Calculated properties

- hexagonal La2O3 [P-3m1], F on O's site next to Ge on La's site, charge +1, spin 1/2, on the O site with 6 La at a mean 2.73 Å, about Cs symmetry, nucleus: La with 7 O at 2.36 to 2.78 Å, 3.92 Å from the atom with the most spin, mean of 2 alike: PBEsol on HSE06 geometries (remark: this charge is never the stable one; the isotropic part lacks core polarization) A<sub>iso</sub>(¹³⁹La) 12.0 MHz, ¹³⁹La dipolar hyperfine term A<sub>dip</sub> (A∥ = A<sub>iso</sub> + 2A_dip) 1.61 MHz